Simulation summary

tetragonal thorium diantimonide (ThSb2) (P4/nmm, tetragonal), +1.5% biaxial strain in the (110) plane; PET-OMat-S (machine-learned potential); min. optical phonon freq. at Γ (imag. as negative): 44.76 cm^-1